Computed values

[DD-r2SCAN] 4H-SiC (P63mc), Si on C's site next to a vacancy of C, on the quasi-cubic site of C and the quasi-cubic site of C, net spin 0 μB at charge +2 and 1 μB at charge +1: (+2/+1) defect level above the top of the valence band = 1.31 eV, (+2/+1) defect level below the bottom of the conduction band = 2.20 eV
[HSE] intralayer interstitial Pd in free-standing monolayer MoSe2 (2H phase) (remark: the same atoms are lower as another defect; such values missed their lab check): (0/−1) defect level above the top of the valence band = 1.61 eV, (0/−1) defect level below the bottom of the conduction band = 0.37 eV, ε(0/-1) vs. vacuum = -4.12 eV
[r2SCAN with HSE06 band edges] ferroelectric LiNbO3 (R3c), Fe on Li's site (remark: less sure for a partly filled d or f shell; the host's gap is unsure; this method missed its lab check): (+4/+2) defect level above the top of the valence band = 1.53 eV, (+4/+2) defect level below the bottom of the conduction band = 3.50 eV, (+2/+1) defect level above the top of the valence band = 3.32 eV, (+2/+1) defect level below the bottom of the conduction band = 1.71 eV
[HSE] LiNbO3-type TaLiO3, substitutional Mn on the Ta site (remark: a less sure level; less sure for a partly filled d or f shell; the host's gap is unsure; this method missed its lab check): (−1/−2) defect level above the top of the valence band = 2.87 eV, (−1/−2) defect level below the bottom of the conduction band = 2.55 eV, (−2/−3) defect level above the top of the valence band = 3.53 eV, (−2/−3) defect level below the bottom of the conduction band = 1.90 eV